DFT results

According to HSE06 hybrid DFT, CaCu4Tl (F-43m) has a lowest optical phonon frequency at Γ (imaginary shown as negative) of 83.53 1/cm.

At the DFT (PBEsol) level, RbK2TlBr4 (P2/m) shows a lowest optical phonon frequency at Γ (imaginary shown as negative) of 29.99 1/cm, a relative permittivity εr (electronic contribution, averaged over directions) of 3.087 and a static refractive index n(0) averaged over directions of 1.757.

According to MACE-MPA-0 (machine-learned potential), SrRuTeO6 (P312) (P = 10 GPa) has a lowest optical phonon frequency at Γ (imaginary shown as negative) of 117.9 1/cm.

According to r2SCAN meta-GGA, Ti3Cr2 (R-3m) has a lowest optical phonon frequency at Γ (imaginary shown as negative) of 158.8 1/cm.

At the r2SCAN meta-GGA level, niobium monoarsenide (NbAs) (I41md) (+3.6% [100]/[001] shear strain) shows a lowest optical phonon frequency at Γ (imaginary shown as negative) of 147.8 1/cm.

According to DFT (PBEsol), La2Ru3Co (R-3m) has a lowest optical phonon frequency at Γ (imaginary shown as negative) of 47.78 1/cm.

At the PET-OMAD-S (machine-learned potential) level, NaLi2SeCl (I4mm) shows a lowest optical phonon frequency at Γ (imaginary shown as negative) of 98.02 1/cm.

At the SevenNet-l3i5 (machine-learned potential) level, Cs2SrZn2S4 (C2/m) shows a lowest optical phonon frequency at Γ (imaginary shown as negative) of 40.47 1/cm.